MgO (Fm-3m), B on O's site, charge +3, B relaxed off the site, like an interstitial beside a vacancy; r2SCAN; d(B–Mg) for the 5th–7th nearest Mg atoms among those neighbouring B or its original site 3.59 Å; stretching constant k(B–Mg) for the 5th–7th nearest Mg among atoms neighboring B or its starting site 0.6 eV/Å²